Simulation summary

Within rev-vdW-DF2, magnesium oxide (MgO$_{10}$) in P4/mmm is found to have a formation energy of -0.25 eV atom⁻¹.
UPd₂Al₃ in P6/mmm was studied in HSE06 (remark: not the ground state; doubtful: it includes the strain energy of another functional's geometry), where its formation energy equals -0.89 eV atom⁻¹.